V2IrSi in Ama2 | r2SCAN meta-GGA | maximum magnetic moment on an individual atom: 0.50 μ_B | spontaneous magnetization: 0.00 T | absolute DOS spin polarization at EF: 0.0 % | ferromagnetic stabilization energy relative to the lowest competing magnetic order: -6 meV per magnetic atom
CoCaGe2 in P2_1/m | r2SCAN meta-GGA | atomic volume: 18.0 Å³/atom
SnCdCs2Te4 in I-42m | r²SCAN+rVV10 | atomic volume: 38.8 Å³/atom
S3O3F10 in P1 | r²SCAN+D4 | ρ_calc: 2.58 g/cm³ | formation energy with respect to competing phases: 71 meV/atom
cobalt titanate in R3c, transition: Néel | r²SCAN+U fit to orders | Weiss temperature θ from a fit to spin-configuration energies: -37 K | magnon bandwidth from energy mapping: 8 meV | magnon velocity from energy mapping: 2.7 km/s; vs experiment: CoTiO3 (ilmenite, R-3): Curie-Weiss temperature -3 K (dc susceptibility)
Mn2Eu2S3I2 in P-3m1 | GGA-PBE | maximum magnetic moment on an individual atom: 6.62 μ_B | spontaneous magnetization: 0.16 T | absolute DOS spin polarization at EF: 100 % | ferromagnetic stabilization energy relative to the lowest competing magnetic order: -34.2 meV per magnetic atom
AcTeBr in Pnma, gap: HSE06, wavelength: 589, thickness: 500 | r²SCAN+D4 with independent particles and HSE06's gap, at long wavelengths | index of refraction n(λ → ∞) at the independent-particle level: 2.55 | zero-frequency birefringence at the independent-particle level: 0.074
Co2MnB in Pna2_1 | r2SCAN meta-GGA | maximum magnetic moment on an individual atom: 2.80 μ_B | spontaneous magnetization: 1.74 T | absolute DOS spin polarization at EF: 32 % | ferromagnetic stabilization energy relative to the lowest competing magnetic order: 93.9 meV per magnetic atom